| formula | space group | system | theory | remark | calculated smallest valence-to-conduction band gap at the same k-point [eV] | measured |
|---|---|---|---|---|---|---|
| SrB<sub>2</sub>S<sub>4</sub> | R-3, #148 | - | PBEsol+D3 | - | 2.620 | - |
| SiC (silicon carbide) | P6<sub>3</sub>/mmc, #194 | - | HSE06 | - | 1.819 | SiC (3C, F-43m): smallest direct gap = 6.0 eV (298 K) |
| YCuSnS3 | P21/m | +1.5% biaxial strain in the (001) plane | DD-RSH-CAM+SOC | - | 2.402 | - |
| HfSn2Se6 | R-3 | - | LDA | doubtful: the gap is so narrow that the bands may be crossed or inverted | 0.409 | - |
| CTe<sub>2</sub> (carbon ditelluride) | P4<sub>2</sub>/mnm, #136 | at 0.5 GPa | r²SCANh | - | 1.453 | - |
| NaTaF<sub>6</sub> (sodium hexafluorotantalate) | Fm-3m, #225 | - | HSE06 | - | 8.598 | - |
| B1 zinc oxide | - | -1.5% uniaxial strain along [111] | HSEsol | - | 3.813 | unstrained ZnO (P63mc): band gap = 3.37 eV (300 K) |
| Au<sub>2</sub>ZnSnS<sub>4</sub> | I-42m, #121 | on the lattice of Ag2ZnSnS4 | HSE06 | - | 0.337 | - |
| K<sub>2</sub>TaSBr<sub>5</sub> | I4mm, #107 | - | HSE06 | - | 2.776 | - |
| tetragonal ZnK2CdF6 | P4/mmm | under 3 GPa pressure | B1WC | - | 6.823 | - |
| C<sub>2</sub>H<sub>2</sub>N<sub>6</sub>O<sub>4</sub> | P2<sub>1</sub>/c, #14 | - | HSE06+D3(BJ) | - | 4.987 | - |
| Cu<sub>2</sub>HPSe<sub>4</sub> | P1, #1 | - | DD-RSH-CAM | - | 1.323 | - |